Calculated properties

r2SCAN+rVV10 with HSE06 band edges gives a BiO$_{2}$ (100) [C2/c]/InGaN$_{2}$ (010) [Pmc2$_{1}$] [wurtzite (10-10)] junction a VBO (film relative to the substrate) of -1.25 eV and a CBO (film relative to the substrate) of -0.536 eV.

r2SCAN+rVV10 gives Fm-3m Au(111) on Cmce Bi2TeO6(111) (remark: this method failed a lab check: work of separation) an interfacial work of separation of 0.641 J/m^2.

r2SCAN gives the Ca/AlGaAs$_{2}$ (001) contact a specific interfacial energy of -2.74 J/m^2.

r2SCAN+rVV10 gives the Pt$_{2}$B (0001) [P6$_{3}$/mmc]/Cu$_{2}$O (111) [Pn$\bar{3}$m] interface (remark: this method failed a lab check: work of separation) an interfacial work of separation of 2.79 J/m^2.